According to r²SCAN, BeB2O4 (No. 122) has a magnetization M of 0.00 μ_B/atom.
At the r2SCAN+D4 level, ThTeCl2 (No. 11) shows a magnetization M of 0.00 μ_B/atom.